Computed values

* a-In–Ga–Zn–O with cation ratio In:Ga:Zn = 1:2:1, O atom (neighbours Ga at 1.89 Å (which has 4 O), Ga at 1.94 Å (5 O), Ga at 1.95 Å (4 O); 3.29 Å from the defect) at an O vacancy (charge +2; the missing O was bonded to 1 In and 2 Ga; nearest metals Ga at 2.1 Å, Ga at 2.3 Å, In at 3.2 Å, In at 3.4 Å and Ga at 3.5 Å), broadening = 1 eV, energy calibrated to expt. ZnO peak: r2SCAN with a full core hole (remark: not checked against measurements; a learned potential made the glass; the structure isn't a minimum in HSE06; includes a lasting rearrangement of the glass) X-ray absorption cross section at the single peak of the oxygen K edge 1.39 Mb
* diamond cubic elemental silicon, pair made of Zn on a lattice site and Se on a lattice site (Zn_Si–Se_Si), charge +1, spin 1/2, about Cs symmetry, nucleus: Si with 4 Si at 2.36 to 2.37 Å, 3.82 Å from the atom with the most spin, mean of 2 alike: DD-PBE0 on HSE06 geometries (remark: probably depends on the cell's size; the isotropic part lacks core polarization) ²⁹Si isotropic hyperfine coupling constant -6.42 MHz, anisotropic ²⁹Si hyperfine constant b (A∥ = a + 2b) -3.91 MHz
* hydroxylated m-HfO₂(1̄11) with terminal and bridging OH coverages of 2.3 and 2.3 nm⁻², C atom (in C6H14O2Ti; bonded to H, O and 2 C; C-O 1.45 Å, C-C 1.52 Å) of the adsorbed product of the step O-H* + O-Ti(OiPr)3* → (O)2Ti(OiPr)2* + iPrOH (earlier: Ti(OiPr)4 binds at O-H and loses OiPr as iPrOH), at a coverage of 0.76/nm²: HSE06 ΔSCF on r2SCAN+rVV10 geometries (remark: its lab check passed, but had no case like this; the product may have lower forms) C 1s binding energy (referenced to the vacuum level of the adsorbate-free surface, calibrated to one measured line) 290.92 eV
* amorphous AlF3, ligand transfer F* + Zn(C2H5)2 → C2H5* + ZnF(C2H5), which hands C2H5 to a top Al atom (originally bonded to 5 F), 1.39 nm² cell: r2SCAN+rVV10 (remark: not checked against measurements; one site of one small amorphous model) ΔE_min of the bound states found relative to the separated reactants -1.50 eV, ΔEr from the lowest-energy bound state found to the separated products 2.20 eV
* the reaction Rh(acac)(cod)* + O* → Rh(cod)* + CH3C(O)2CHC(CH3)O* on Rh(100), acac: acetylacetonate, cod: 1,5-cyclooctadiene: rev-vdW-DF2 (remark: this method missed its lab check; only an estimate, as no saddle converged) reaction barrier referenced to the separately adsorbed reactants 0.76 eV
* cubic yttrium sesquioxide, pair made of N on the O site and Ca on the Y site (N_O–Ca_Y), charge +3, C1 symmetry, local vibrational mode: the 2nd highest of 3, an asymmetric O-N-O stretch: DFT (r2SCAN) (remark: its lab check passed, but had no case like this) harmonic ¹⁴N → ¹⁵N isotope shift for the defect N atom -18.2 cm⁻¹
* a-In–Ga–Zn–O with cation ratio In:Ga:Zn = 10:1:1, O atom (bonded to 3 In and 1 Zn; 2.47 Å from the defect) at an O vacancy with one H 3.6 Å away (charge -1; as H on metal; the missing O was bonded to 3 In and 1 Zn; the metals nearest to the vacant site are In at 1.7 Å, In at 2.0 Å, In at 2.3 Å, In at 3.5 Å and In at 3.9 Å): DFT (r2SCAN) (remark: not checked against measurements; a learned potential made the glass; it may ionize in a larger cell; metals trap two of the electrons, and in HSE06 such forms are almost never as stable as charge +1; without the cell's charged background, about 0.2 eV higher per unit of positive charge; with the core hole its sign may differ) initial-state chemical shift of the O 1s binding energy from its mean in the defect-free film -0.32 eV, change in the atom's initial-state O 1s binding energy on introducing the defect -0.04 eV
* hexagonal lanthanum sesquioxide (#164), N on the O site (N_O), total magnetic moment 2 μB for q = +3 and 1 μB for q = +2: HISS (remark: one charge is never the lowest (negative U); such values missed their lab check) structural relaxation energy of the q = +3 state from the atomic positions of the q = +2 state 1.45 eV, S (q = +3, from the q = +2 geometry) 53, effective vibrational quantum ħΩ at charge +3 along the generalized coordinate Q between charge states +3 and +2 24 meV, structural relaxation energy of the q = +2 state from the atomic positions of the q = +3 state 1.38 eV, S (q = +2, from the q = +3 geometry) 55, effective vibrational quantum ħΩ at charge +2 along the generalized coordinate Q between charge states +3 and +2 22 meV
* reaction of aqueous H₂PO₄⁻ with the arsenic-doped oxide model cluster Si(OH)₃-OAs(OH)₂ that breaks the Si–O bond, with 3 extra explicit water molecules and 1 M etchant, via an associative route: PBE0-D3(BJ)/SMD//B3LYP-D4 (remark: this method missed its lab check) Gibbs free energy barrier at 25 °C (largest rise from the reactants or any preceding minimum) 55.1 kJ mol⁻¹, lg(k/s⁻¹) per bond from Eyring theory at 25 °C and c(etchant) = 1 mol/L 3.1
* N in an interstitial site at the Si-terminated CoSi₂(111)–Ru(0001) coincidence boundary, 1 solute per 0.86 nm², 7:13 surface unit cell match, twist angle 5.2°, Ru strain 2% and 2%: RPBE (remark: the same calculation in r2SCAN missed its lab check; an idealized interface, with no sites tried inside the Ru; the conductor would break within itself first) Rice-Wang change in work of separation per solute atom, solute on the CoSi₂ fracture surface (negative if embrittling) -0.75 eV
* amorphous indium zinc oxide with an atomic In:Zn ratio of 1:5, O atom (bonded to 1 In and 3 Zn; to 1 In and 2 Zn without the defect; 3.02 Å from the defect) at interstitial H (charge -1; as a hydroxyl; nearest metals Zn at 2.5 Å, Zn at 2.6 Å, Zn at 2.6 Å, Zn at 2.7 Å and In at 2.7 Å): LAK on r2SCAN geometries (remark: such values missed their lab check; a learned potential made the glass; it may ionize in a larger cell; metals trap two of the electrons, and in HSE06 such forms are almost never as stable as charge +1; includes a lasting rearrangement of the glass) ¹⁷O NMR quadrupolar coupling parameter C_Q 1.62 MHz
* α-cristobalite SiO₂(101) slab bearing 4.9 single silanols (≡Si-OH) per square nanometer of surface, band of the Si-O stretch of OH bonded to Si (mixed with the bend of OH bonded to Si; motion of the slab's own bonds; one mode per cell) at the reacting site before the step Hf-O-H* + Ti(OMe)4 → Hf-O-Ti(OMe)3* + MeOH (earlier: HfCl4 binds at O-H and loses Cl as HCl, then H2O replaces the grafted group's Cl with OH, releasing HCl (three times)), slab model with a cell area of 1.6 nm²: rev-vdW-DF2 (remark: such values missed their lab check in r2SCAN+rVV10) band position (harmonic approximation) 911 cm⁻¹
* a-In–Ga–Zn–O with cation ratio In:Ga:Zn = 3:2:1, Zn atom (bonded to 4 O; 3.31 Å from the defect) at an O vacancy (charge 0; the missing O was bonded to 1 In, 2 Ga and 1 Zn; nearest metals In at 1.6 Å, Ga at 1.6 Å, Ga at 2.7 Å, Zn at 3.1 Å and Ga at 3.2 Å): HSE06 on r2SCAN geometries (remark: such values missed their lab check; a learned potential made the glass; the structure isn't a minimum in HSE06) zinc-67 quadrupolar coupling C_Q 26.3 MHz
* boron nitride (#216), N interstitial (Nᵢ), total magnetic moment 2 μB for q = +1 and 1 μB for q = 0: hybrid DFT (HSE06) E(+/0) - E_VBM 1.76 eV, E_CBM - E(+/0) 4.03 eV
* Co replacing Ti at the (113) twin boundary in C54-phase TiSi₂, areal solute density 1/0.72 nm⁻², indices referred to a cell with a < b < c: DFT (r2SCAN) (remark: not checked against measurements; the fracture surfaces are metastable) Rice-Wang ΔW_sep per solute, most favorable free-surface site on either side of the fracture (< 0 embrittling) 0.00 eV, solute-induced change in work of separation, with the solute at its most stable site on either fracture surface 0.00 J/m^2, surface segregation energy from a substitutional site in bulk TiSi₂, solute at its most stable site on either fracture surface (negative if bound) -1.83 eV
* the aqueous cleavage of the Si-Ge bond of SiH2(GeH3)-GeH3 (a cluster model of SiGe) by HF2⁻, 2 further explicit waters, etchant at 1 mol/L, associative path: ωB97M-V/SMD//B3LYP-D4 (remark: this method missed its lab check) reactant-complex free energy at 25 °C, referenced to the free reactants 28.3 kJ mol⁻¹, relative Gibbs energy of TS1 (Si-F formation, 25 °C, separated reactants taken as zero) 59.1 kJ mol⁻¹, relative Gibbs energy of intermediate 1 (adduct, 25 °C, separated reactants = 0) 54.9 kJ mol⁻¹, ΔG(IM2) relative to isolated reactants (bond cleaved, new group on central atom, T = 25 °C) 74.0 kJ mol⁻¹, free energy of TS3 with respect to the isolated reactants at 25 °C for Si–F bond formation with 2 hydrogen transfers 80.3 kJ mol⁻¹, ΔGPC relative to isolated reactants (T = 25 °C) -58.7 kJ mol⁻¹